DFT results

Task: estimate the DFT (r2SCAN) result for the As-Si pair (As(Ga)–Si(Ga)) in GaAs (gallium arsenide) (charge +1, Cs symmetry, local vibrational mode: the 2nd highest of 3) (remark: the cell may be too small).
Answer: isotope shift of the harmonic wavenumber (³⁰Si in place of ²⁸Si at the defect's Si) -10.2 cm-1

Task: estimate the DFT (r2SCAN) result for the B-Be pair (B(Ga)–Be(i)) in GaN (gallium nitride) (charge 0, C1 but nearly Cs symmetry, local vibrational mode: the highest of 13, mainly a stretch of N-B).
Answer: isotope shift of the harmonic wavenumber (¹⁰B in place of ¹¹B at the defect's B) 34.5 cm-1 and isotope shift of the harmonic wavenumber (¹⁵N in place of ¹⁴N at an N 1.43 Å from the defect's B) -13.8 cm-1